Simulation summary

formula & system & theory & remark & vacuum level difference between the polar faces (positive minus negative) [eV] \\
\hline
free-standing ZrO$_{2}$ slab (parent phase: polar orthorhombic Pca21, orientation: (011), cation layers: 7) & c as the polar axis, unpassivated & r²SCAN+rVV10 & not checked against measurements; it may have no barrier to the lower form; only metastable & -1.62 \\
free-standing Hf$_{0.5}$Zr$_{0.5}$O$_{2}$ slab (parent phase: polar orthorhombic Pca21, orientation: (001), cation layers: 8) & polarization along the c axis, alternating Hf/Zr layers, per 26 Å² surface cell: 2 adsorbed H$_{2}$O per side, 1 H⁺ moved from the positive to the negative side & HSE06 on r²SCAN+rVV10 geometries & not checked against measurements; sensitive to the arrangement of H & 0.88 \\
free-standing HfO$_{2}$ slab (parent phase: polar orthorhombic Pca21, orientation: (111), cation layers: 5) & polarization along c, H$_{2}$O adsorbed on both sides, 1 per side per 45 Å² surface cell & PBEsol on r²SCAN+rVV10 geometries & not checked against measurements; sensitive to the arrangement of H & -1.89 \\